IrNb15C8 [Cm] by r2SCAN -> net magnetic moment μ 0.00 μB/atom
IrMnO4 [I41md], neutral vacant oxygen site, O-rich by r2SCAN -> formation energy 3.33 eV